MgS2 [R-3m], (11-20) surface, 7.9 Å film by LDA → computed minimum vertical band gap 1.158 eV
rhombohedral CuIrSrZn [R3m], neutral V(Sr), simulation box of 32 atoms by PBEsol → D(E) averaged from about 0.4 eV below to about 0.4 eV above EF 0.444 states/eV per atom
monoclinic BaMg11Zn [C2/m], neutral V(Ba), simulation box of 52 atoms by HSE06 → D(E) averaged from about 0.4 eV below to about 0.4 eV above EF 0.401 states/eV per atom
Ga4Al2N5P [Cm] by ωB97X → computed largest energy gap near the Fermi level 5.783 eV, computed E_LUMO − E_HOMO 5.783 eV
monoclinic CrPt5 [Cm] by r2SCAN → D(E) averaged from about 0.4 eV below to about 0.4 eV above EF 1.117 states/eV per atom, spin polarisation of the electronic states near the Fermi level 36.19 %, largest single-site spin moment (m_max) 3.071 Bohr magnetons
hexagonal Ge3La2Zn6 [P-62m], Ga(Zn) (7-fold site), 1 out of 18 by PBEsol → D(E) averaged from about 0.4 eV below to about 0.4 eV above EF 0.234 states/eV per atom
rhombohedral LaO6ScTi2 [R3] by r2SCAN → volume 12.1 Å^3/atom
(010)-oriented orthorhombic Cd3Se2Te surface [Imm2], d_slab = 19.8 Å by r2SCAN+SOC (remark: doubtful: it includes the strain energy of another functional's geometry) → surface formation energy 0.36 J/m^2
triclinic PbS4Sn2Zn [P1], Cu(Zn), 1 out of 4 by PBEsol → energy of substitution 1.34 eV
Sb5Sc4Ti, film with its surfaces parallel to the (001) planes, ~14 Å thick ({100} of the parent cubic lattice) by v2-sregTM → E_vac − EF 4.22 eV
InGa3As4 [Pm], Ge substituting for As (site 3 of 4), 1 in 16 by BEEF-vdW (remark: doubtful: it includes the strain energy of another functional's geometry) → energy of substitution 1.10 eV
1T-S2Ta by optB86b-vdW → D(E) averaged from about 0.4 eV below to about 0.4 eV above EF 0.458 states/eV per atom
(010)-oriented orthorhombic Br2Li5N surface [Immm], d_slab = 9.0 Å by optB88-vdW → CBM depth below vacuum 2.08 eV
Ca2PtZn3Ga4 [P-4m2], Na substituting for Ca, 1 in 8 by HSE06 → D(E) averaged from about 0.4 eV below to about 0.4 eV above EF 0.330 states/eV per atom
rhombohedral CoNiSi3Ta [R3m], As(Si) (next to 3 Co and 1 Ni), 1 out of 12 by optPBE-vdW → D(E) averaged from about 0.4 eV below to about 0.4 eV above EF 0.359 states/eV per atom
MgSc2Se [R-3m], (11-20) surface, 7.2 Å film by vdW-DF2 (remark: doubtful: it includes the strain energy of another functional's geometry) → surface formation energy 0.75 J/m^2